Simulation summary

* a-SiO₂ functionalized with OH at 4.1 groups/nm², W atom (in F4W; bonded to 4 F, and to 2 O of the surface) of the adsorbed product of the step O-H* + O-WF5* → (O)2WF4* + HF (earlier: WF6 binds at O-H and loses F as HF), θ = 0.69 nm⁻²: r²SCAN+rVV10 (remark: one small patch, and a learned potential made the glass; the surface is metastable, as it has a lower form; the product may have lower forms) shortest W–F bond length 1.84 angstrom, maximum W–F bond length 1.89 angstrom, minimum adsorbate–substrate bond length d(W–O) 1.87 angstrom, maximum W–O bond distance to the substrate 1.88 angstrom, height above the topmost non-hydrogen atom of the adsorbate-free surface -0.1 angstrom